Computed values

the Sc₀.₈Ti₀.₂O₁.₆/1L-MoTe₂ interface was studied in r²SCAN (remark: a learned potential made the glass; this method failed its lab check), where its insulator density equals 3.594 g/cm³ and its insulator's optical permittivity equals 4.290.

a bilayer with PtSSe on top of HfS₂ was studied in r²SCAN+rVV10 with HSE06 band edges, where its electron barrier from the lower sheet into the upper equals 0.924 eV.